{"compound": "LiGe6", "space_group": "No. 63", "method": "r2SCAN", "density of states within about 0.4 eV of the Fermi energy [states/eV per atom]": 0.270}
{"compound": "Al2SSe2", "space_group": "No. 109", "system": "pressure: 4 GPa", "method": "GLLB-SC", "hole effective mass (harmonic mean over directions) [m_0]": 0.471}
{"compound": "InS (indium monosulfide)", "space_group": "No. 216", "system": "pressure: 1.5 GPa", "experiment": "InS (Pnnm) at ambient pressure: density = 5.18 g/cm³", "method": "r2SCAN", "ρ [g cm⁻³]": 4.133, "mean NN distance [Å]": 2.676, "minimum In–neighbor distance d_min [Å]": 2.676}
{"compound": "VLuNO", "space_group": "No. 123", "system": "under biaxial strain of +3% in the (001) plane", "method": "PBEsol", "maximum atom-resolved spin moment [μ_B]": 2.042, "strain-induced change in total energy [meV atom⁻¹]": 26.75, "avg. in-plane stress (+ = tension) [GPa]": 11.97}
{"compound": "Ga2VO4", "space_group": "No. 74", "method": "CHGNet 0.3.0 (machine-learned potential)", "B_0 [GPa]": 142}
{"compound": "Ag3CrTe4", "space_group": "No. 215", "method": "mBEEF", "density of states within about 0.4 eV of the Fermi energy [states/eV per atom]": 0.584, "spin polarization near E_F [%]": 18.52, "maximum atom-resolved spin moment [μ_B]": 2.959}
{"compound": "V3Pd2Pt", "space_group": "P4/mmm", "system": "+0.8% uniaxial strain along [110]", "method": "mBEEF", "calculated band gap [eV]": 0.00}
{"compound": "Ni4Fe3W", "space_group": "No. 139", "system": "pressure: 4 GPa", "method": "PBEsol+DMFT", "max. long-lived d moment (PM state) [μ_B]": 2.010, "highest instantaneous on-site magnetic moment of the d electrons [μ_B]": 2.462}
{"compound": "LiBSe2", "space_group": "No. 122", "system": "-0.5% [001] uniaxial strain", "method": "MACE-MPA-0 (machine-learned potential)", "cell volume per atom [Å^3/atom]": 18.1}
{"compound": "SnC (tin carbide)", "space_group": "No. 186", "system": "-1.6% [11-20] uniaxial strain", "method": "LDA", "electron effective mass m* [m_0]": 0.10}
{"compound": "Co7Fe", "space_group": "No. 225", "system": "under biaxial strain of +1% in the (001) plane", "method": "MEAM (force field)", "strain-induced change in total energy [meV atom⁻¹]": 1.667, "avg. in-plane stress (+ = tension) [GPa]": 2.347}
{"compound": "MoV2Ge2", "space_group": "No. 127", "method": "r2SCAN+SOC", "density of states within about 0.2 eV of the Fermi energy [states/eV per atom]": 0.804}
{"compound": "In2Se (indium(I) selenide)", "space_group": "No. 164", "method": "PBEsol", "density of states within about 0.2 eV of the Fermi energy [states/eV per atom]": 0.318, "G_H [GPa]": 17.03, "Hill Young's modulus E_H [GPa]": 44.25, "elastic tensor component C11 [GPa]": 58.73, "elastic tensor component C12 [GPa]": 12.82, "elastic tensor component C13 [GPa]": 33.56}
{"compound": "AlAu7", "space_group": "No. 139", "method": "EAM (force field)", "lowest optical-branch frequency at the BZ center (negative for an imaginary mode) [cm^-1]": 53.03}
{"compound": "SrRh2SiGe", "space_group": "P4/nmm", "method": "PET-MAD-S 1.6 (machine-learned potential)", "formation energy per atom [eV atom⁻¹]": -0.84}
{"compound": "ZrRuFeSi", "space_group": "F-43m", "method": "SevenNet-0 (machine-learned potential)", "remark": "without LO-TO splitting", "highest phonon wavenumber at q = 0 (without LO–TO splitting) [cm^-1]": 268}
{"compound": "Sc3Sb2Te", "space_group": "C2/m", "system": "C2/m order", "method": "LAK", "remark": "doubtful: it includes the strain energy of another functional's geometry", "E − E(Immm ordering) [meV atom⁻¹]": -0.306}
{"compound": "BaGeV2O8", "space_group": "P-3m1", "method": "r2SCAN", "B_0 [GPa]": 85}
{"compound": "Au5Cr", "space_group": "No. 12", "system": "+2% [001] uniaxial strain", "method": "PBEsol", "density of states within about 0.4 eV of the Fermi energy [states/eV per atom]": 0.437, "maximum atom-resolved spin moment [μ_B]": 3.540, "strain-induced change in total energy [meV atom⁻¹]": 2.396, "axial stress under uniaxial loading (tensile positive) [GPa]": 2.411}
{"compound": "SeO3 (selenium trioxide)", "space_group": "No. 63", "system": "pressure: 2 GPa", "method": "DD-PBE0", "calculated minimum vertical band gap [eV]": 5.942}
{"compound": "Zr2Y2Se7", "space_group": "No. 12", "method": "HSE06", "calculated minimum vertical band gap [eV]": 1.926}
{"compound": "CaCdPH", "space_group": "R-3m", "method": "MACE-MPA-0+D3(BJ) (machine-learned potential)", "formation energy per atom [eV atom⁻¹]": -0.65}
{"compound": "NiSr3N3", "space_group": "No. 63", "method": "MACE-MPA-0 (machine-learned potential)", "formation energy per atom [eV atom⁻¹]": -0.45}
{"compound": "ordered Mo0.75W0.25Te2", "space_group": "No. 44", "method": "LDA", "hole effective mass (harmonic mean over directions) [m_0]": 1.373}